1. orthorhombic HfO2 in Pca2_1, N_O defect, lowest-energy structure taken separately for each charge: HSE06 (remark: not checked against measurements) hydrostatic strain-induced shift in formation energy for charge state q = +1 at ΔV/V = -1.5%, with E_F at the valence band maximum 96 meV, hydrostatic strain-induced shift in formation energy for charge state q = +1 at ΔV/V = +1.5%, with E_F at the valence band maximum -100 meV, change in defect formation energy at -2% biaxial strain in the (001) plane for charge state +1, with the Fermi level at the VBM 108 meV, change in defect formation energy at +2% biaxial strain in the (001) plane for charge state +1, with the Fermi level at the VBM -111 meV, formation energy change ΔE_form at the VBM for defect charge +1 (uniaxial stress ∥ [100], -1% strain) -23 meV, formation energy change ΔE_form at the VBM for defect charge +1 (uniaxial stress ∥ [100], +1% strain) 18 meV